Calculated properties

DFT (PBE) gives Mg2Hg3SeTe4 [Imm2] a calculated minimum direct band gap of 0.486 eV.

HSE06@PBE gives Cs2RbSn3I9 [P-3m1] a calculated minimum direct band gap of 0.766 eV.

DFT (PBEsol) predicts that GaAlBP3 [C222_1] has a calculated minimum direct band gap of 1.331 eV.

r2SCAN0 predicts that rosiaite (PbSb2O6) (+1.5% biaxial strain in the (11-20) plane) has a calculated minimum direct band gap of 4.719 eV.